Calculated properties

Task: estimate the r2SCAN meta-GGA result for TiPd2O6 (P-31m).
Answer: cell volume per atom 10.4 Å³/atom

Task: estimate the r2SCAN meta-GGA result for Al replacing B (AlB) in hexagonal YFeCo3B (P6/mmm) (substitution level 1/6).
Answer: substitution energy E_sub 1.53 eV

Q: What does r2SCAN meta-GGA give for tetragonal RbKCdO2 (I4mm)?
A: The calculated bandgap energy is 1.99 eV.

Q: What does TASK give for the (110) surface of AuGeP2 (I-42d) (3.9 Å film)?
A: The E_vac − EF is 5.18 eV.

Task: estimate the DFT (PBEsol) result for Zn replacing Mg (ZnMg) in tetragonal MgMnAu2 (P4/mmm) (substitution level 1/8).
Answer: substitution energy E_sub 0.71 eV

Q: What does DFT (PBEsol) give for monoclinic Pb4SnSTe4 (Cm)?
A: The θD from elastic constants is 194.6 K.

Q: What does DFT (PBEsol) give for a neutral Si vacancy (next to 1 C) in GeSiC (Cm) (36-atom cell)?
A: The density of states within about 0.4 eV of the Fermi energy is 0.149 states/eV per atom.

Task: estimate the DFT (PBEsol) result for the (110) surface of tetragonal Ru2GeSn (P4/mmm) (film thickness 6.5 Å).
Answer: surface formation energy 1.39 J/m²

Q: What does BEEF-vdW give for Sn replacing Ga (SnGa) (site 3 of 3) in tetragonal Ca2Cu3ZnGa4 (P-4m2) (substitution level 1/16) (remark: doubtful: it includes the strain energy of another functional's geometry)?
A: The substitution energy E_sub is 0.06 eV.

Q: What does DFT (PBEsol) give for orthorhombic Co4Pd3 (Immm)?
A: The lowest Γ-point phonon frequency excluding acoustic modes (imaginary reported as negative) is 80.92 cm^-1.

Q: What does GAM give for a neutral Hf vacancy in a sheet of HfPtSe2Te2 (36-atom cell)?
A: The calculated largest Eg near the Fermi energy is 0.254 eV and the calculated occupied-unoccupied gap is 0.000 eV.

Q: What does HSE06 hybrid DFT give for trigonal Li2CeN2 (P-3m1)?
A: The cell volume per atom is 11.8 Å³/atom.

Q: What does HSE06 hybrid DFT give for the (110) surface of orthorhombic CsPSSe2 (Immm) (film thickness 22.7 Å)?
A: The calculated lowest direct bandgap is 2.487 eV.

Task: estimate the HSE06 hybrid DFT result for a neutral Ni-on-Pt antisite in LaPtNiAl (R3m) (32-atom cell).
Answer: density of states within about 0.4 eV of the Fermi energy 0.475 states/eV per atom

Q: What does LAK give for trigonal Ag4Cu5 (P3m1)?
A: The formation energy is 0.12 eV/atom.

Q: What does DFT (PBEsol) give for a neutral vacant Zn site (VZn) (site 3 of 3) in orthorhombic Sr5Zn6 (Cmmm) (33-atom simulation cell)?
A: The density of states within about 0.4 eV of the Fermi energy is 0.862 states/eV per atom.